Computed values

bare Ir(111), surface Ir atom (bonded to 9 Ir, and to N of the adsorbate; 0.1 Å above the adsorbate-free surface's top heavy atom; one of 3 alike) beside reacted Sn(NMe2)4 (split into C6H18N3Sn (on Ir) and C2H6N (on Ir)), coverage 0.98 per nm²
functional: RPBE ΔSCF on r2SCAN+rVV10 geometries
remark: its lab check passed, but had no case like this; other products may be lower
iridium 4f7/2 electron binding energy below the Fermi level after calibration against a single experimental peak: 60.66 eV
E$_{B}$(Ir 4f7/2) − E$_{B}$(substrate Ir 4f7/2): -0.15 eV